We ran DFT-r2SCAN on MoRh₃Pt₄ (I4/mmm) and found that its mean atomic volume is 14.7 A^3/atom.
When PtNi₅Si₆ (Pmm2) is calculated with WC, the mean atomic volume is 11.9 A^3/atom.
We ran PET-OMat-S (machine-learned potential) on Sc₅AuAg₄ (P4/mmm) and found that its enthalpy of formation is -0.39 eV atom⁻¹.
When Ti₃Co₃RuAl (C222₁) (+6.75% [100]/[010] shear strain) is calculated with DFT-PBEsol, the calculated electronic band gap is 0.00 eV.
When CrPd₁₂ (Im-3) is calculated with rVV10 (remark: not the ground state), the magnetic moment is 0.07 μ_B/atom.
We ran DFT-PBEsol on TiSn2 (Fddd) and found that its mean atomic volume is 21.6 A^3/atom.
When Pd₃SeS₃Te₂ (P3m1) is calculated with rev-vdW-DF2, the electronic density of states near the Fermi level (within about 0.2 eV) is 0.480 states/eV per atom.
When TaNb₅N₆ (Amm2) is calculated with DFT-PBEsol, the mean atomic volume is 10.6 A^3/atom.
We ran BLYP on ordered Sr₀.₂₅Ca₀.₇₅Ni (P3m1) and found that its calculated electronic band gap is 0.00 eV.
When Mn₃Fe₂Co₂ (Fmmm) (+2.4% [001] uniaxial strain) is calculated with PET-OMat-S (machine-learned potential), the strain energy is 4.188 meV per atom and the tension-positive uniaxial stress is 5.072 GPa.
We ran DFT-PBEsol on CdS (P3m1) (using the HgS cell parameters) and found that its effective mass of electrons is 0.11 m0. In experiments on unstrained CdS (hexagonal, P63mc), the electron mass is 0.21 m_e.
We ran DFT (LDA) on NiSi (Pmmn) (+3.38% shear strain between [001] and [010]) and found that its electronic density of states near the Fermi level (within about 0.2 eV) is 0.281 states/eV per atom and its Fermi-surface average of vF is 5.859 10⁵ m/s.
When ordered Ga₀.₂₅Al₀.₇₅N (P-43m) is calculated with SevenNet-0 (machine-learned potential), the mean atomic volume is 10.9 A^3/atom.
When BSe (P-3m1) is calculated with HSE06+BSE, the median ħω of optical transitions is 5.898 eV.
We ran DFT-HSE06 on Mg₃Ag₄Al (I4/mmm) and found that its enthalpy of formation is -0.21 eV atom⁻¹.
We ran MS-PBEl on Sc₅CoGa₄ (P4/mmm) ((001)-plane biaxial strain: -2%) and found that its magnetic moment is 0.07 μ_B/atom.